amorphous GaZnO_x (Ga/Zn = 1/5), O atom (neighbours Zn at 1.90 Å (which has 3 O), Zn at 1.92 Å (3 O), Zn at 1.97 Å (4 O), Zn at 2.08 Å (4 O); 2.61 Å from the defect) at an O vacancy (charge +2; the missing O was bonded to 1 Ga and 3 Zn; nearest metals Zn at 2.3 Å, Zn at 2.4 Å, Ga at 2.7 Å, Zn at 2.7 Å and Zn at 3.2 Å); HSE06 ΔSCF on r2SCAN geometries (remark: not checked against measurements; a learned potential made the glass; without the cell's charged background, about 0.2 eV higher per unit of positive charge); ΔBE(O 1s) relative to the O mean in the defect-free film: 1.34 eV
amorphous phase of In-Ga-Zn-O with 10:1:1 cation stoichiometry, In atom (bonded to 6 O; to 5 O without the defect; 3.64 Å from the defect) at an O vacancy (charge 0; the missing O was bonded to 3 In; nearest metals In at 1.3 Å, In at 1.9 Å, In at 2.5 Å, In at 3.6 Å and In at 3.6 Å); r²SCAN (remark: such values missed their lab check, which had only other elements; a learned potential made the glass; includes a lasting rearrangement of the glass); ¹¹⁵In quadrupolar coupling constant C_Q: -271 MHz; ηQ: 0.69
amorphous SiO2 with 4.1 OH per nm², etch step (*O)SiF3 + HF(g) + H2O(g) → *OH + H2O(g) + SiF4(g) (HF breaking the last Si-O back bond, with H2O as the proton's relay; once the site has reacted with 1 HF), at a site where one Si atom starts bonded to F at 1.56, F at 1.57, F at 1.57, O at 1.59 Å, 1.45 nm² cell; RPBE//r2SCAN+rVV10 (remark: not checked against measurements; one patch of a glass that a learned potential made; one site of one small amorphous model; the surface is metastable, as it has a lower form); total binding energy of the two co-adsorbed molecules before reaction (negative if bound): -0.77 eV; overall reaction energy, separated reactants to separated products: -0.49 eV; reaction energy before product desorption, relative to the separated reactants: -0.44 eV; ΔE_des for both gaseous products: -0.05 eV
SiH4 adsorbed on bare RuO2(110), coverage 0.85 per nm², intact; r2SCAN+rVV10 (remark: the slab's magnetism is unchecked; the slab's magnetism is probably much exaggerated; at best metastable, as a reacted form is lower in r2SCAN+rVV10); E_def(surface): 0.44 eV; E_def(adsorbate): 1.74 eV; adsorbate-surface interaction energy E_int at the adsorbed geometry: -3.20 eV; ΔEc,nl on adsorption (nonlocal dispersion term): -0.30 eV; adsorption ΔZPE: 0.12 eV; highest harmonic ν̃ of the adsorbate: 2281 cm^-1